{"formula": "3C-SiC", "sg": "F-43m", "xc": "PET-MAD-S 1.6 (machine-learned potential)", "relative energy vs. the R3m polymorph [meV atom⁻¹]": -3.23}